With r2SCAN meta-GGA, we obtain for PdTa2Ge2 (C2/m, no. 12) a density of states within about 0.2 eV of the Fermi energy of 0.208 states/eV per atom.
Calculations on Zr6NiSn2 (P-62m, no. 189) (in the Zr6NiGa2 lattice) with r2SCAN meta-GGA yield a calculated VBM–CBM gap of 0.0 eV.